Calculated properties

tetragonal Ag5Pd3 (I4/mmm) was studied in EAM (force field), where its lowest zone-centre optic mode frequency (negative when imaginary) equals 72.52 cm^-1.

trigonal Al5InN6 (P31m) (-1.5% biaxial strain in the (0001) plane) was studied in PET-OMAD-S (machine-learned potential), where its lowest zone-centre optic mode frequency (negative when imaginary) equals 159.3 cm^-1.

ZrTiS4 (P2/c) was studied in PET-OMat-S (machine-learned potential), where its lowest zone-centre optic mode frequency (negative when imaginary) equals 22.81 cm^-1.

Within Stillinger-Weber (force field), a sheet of MoSSe (+1.2% uniaxial strain along a shortest lattice vector) is found to have a lowest zone-centre optic mode frequency (negative when imaginary) of 201.2 cm^-1.

Within PBE+D4, trigonal elemental sulfur (S) (P3_121) (+1.6% biaxial strain in the (11-20) plane) is found to have a lowest zone-centre optic mode frequency (negative when imaginary) of 142.4 cm^-1.

Within PBEsol, a two-dimensional (2D) nanosheet of vanadium(IV) sulfide (VS2) (on the lattice of WS2) is found to have a lowest zone-centre optic mode frequency (negative when imaginary) of 205.0 cm^-1.

Within PET-OMAD-S+D3(BJ) (machine-learned potential), tetragonal magnesium tin nitride (MgSnN2) (I-42d) is found to have a lowest zone-centre optic mode frequency (negative when imaginary) of 158.8 cm^-1.

Within PBEsol, hexagonal HfMoN2 (P-6m2) is found to have a lowest zone-centre optic mode frequency (negative when imaginary) of 117.6 cm^-1.